Simulation summary

When Ga2Si2O7 [P-1] is calculated with r2SCAN meta-GGA, the ΔE_f is -2.6 eV/atom.

We ran r2SCAN meta-GGA on ScHfSn [P63/mmc] and found that its ΔE_f is -0.5 eV/atom.

We ran r2SCAN meta-GGA on Th4Ge3Sb [Cmmm] and found that its ΔE_f is -1.0 eV/atom.

When SnRhMg3 [Cmcm] is calculated with GGA-PBEsol, the ΔE_f is -0.4 eV/atom.

When InLa2O2 [Cmcm] (ISPIN = 1) is calculated with r2SCAN meta-GGA, the ΔE_f is -2.6 eV/atom.

When Sn2CdMgP4 [I-4] is calculated with r2SCAN+rVV10, the ΔE_f is -0.3 eV/atom.

We ran r2SCAN+rVV10 on GaSr4Sb [Pnma] and found that its ΔE_f is -0.7 eV/atom.

We ran r2SCAN meta-GGA on Mn2ScB2 [I4/mmm] and found that its ΔE_f is -0.5 eV/atom.

We ran r2SCAN meta-GGA on Ni7Ta3 [P-1] and found that its ΔE_f is -0.3 eV/atom.

When SnGa2MgN4 [Pc] is calculated with r2SCAN+rVV10, the ΔE_f is -0.6 eV/atom.

When ThHgN [P4/nmm] is calculated with r2SCAN meta-GGA, the ΔE_f is -1.3 eV/atom.

We ran HSE06+D3 on CrIn2Te4 [C2/m] and found that its ΔE_f is -0.4 eV/atom.

When Hf2Ge [P-62m] is calculated with r2SCAN meta-GGA, the ΔE_f is -0.7 eV/atom.

We ran r2SCAN meta-GGA on Pd16N [Im-3m] and found that its ΔE_f is 0.1 eV/atom.

We ran r2SCAN meta-GGA on Zr5Ge2Sb2 [Cmce] and found that its ΔE_f is -0.9 eV/atom.

When Al12Ca [I4/mmm] is calculated with r2SCAN meta-GGA, the ΔE_f is 0.0 eV/atom.

When Ni5Co4 [I4/mmm] is calculated with r2SCAN meta-GGA, the ΔE_f is 0.0 eV/atom.

When GaHoGe [P63/mmc] is calculated with r2SCAN meta-GGA, the ΔE_f is -0.7 eV/atom.

When Al2Cu2Te3Se [C2] is calculated with r2SCAN+rVV10, the ΔE_f is -0.5 eV/atom.

We ran HSE06 hybrid DFT on RuTi7Ni16O32 [P-43m] and found that its ΔE_f is -2.1 eV/atom.

When monoclinic MoMnSr2O6 is calculated with r2SCAN meta-GGA, the ΔE_f is -2.7 eV/atom.

When Rh2Ti2Sc [I4/mmm] is calculated with r2SCAN meta-GGA, the ΔE_f is -0.6 eV/atom.

When Ga2Nd2Sb [R-3m] is calculated with r2SCAN meta-GGA, the ΔE_f is -1.0 eV/atom.

When FeCu3Se4 [P-43m] is calculated with r2SCAN meta-GGA, the ΔE_f is -0.3 eV/atom.

When BaNiF6 (barium hexafluoronickelate(IV)) [R-3m] is calculated with r2SCAN+U, the ΔE_f is -2.7 eV/atom.

When Rh4Pu2Li3 [P-3m1] is calculated with r2SCAN meta-GGA, the ΔE_f is -0.4 eV/atom.

We ran r2SCAN meta-GGA on Ti13O22 [Cmce] and found that its ΔE_f is -3.2 eV/atom.

When Ni2Ba3O6 [I4/mmm] is calculated with r2SCAN meta-GGA, the ΔE_f is -2.0 eV/atom.

We ran r2SCAN meta-GGA on FeMnB [Ima2] and found that its ΔE_f is -0.2 eV/atom.

When AuSb4Te7 [P-3m1] is calculated with r2SCAN+rVV10, the ΔE_f is -0.1 eV/atom.

We ran r2SCAN+rVV10 on Zn2HgS3 [Cc] and found that its ΔE_f is -0.7 eV/atom.

We ran r2SCAN+rVV10 on Sn2KSe4 [Cm] and found that its ΔE_f is -0.7 eV/atom.